DFT results

Within r²SCAN+rVV10, atomic H adsorbed on bare Si(111), with adatoms and rest atoms (2×2) (coverage of 0.65 nm⁻²) (remark: the gap nearly closes, so it's sensitive to the cell and method) is found to have a shortest adsorbate–surface H–Si distance of 1.49 angstrom.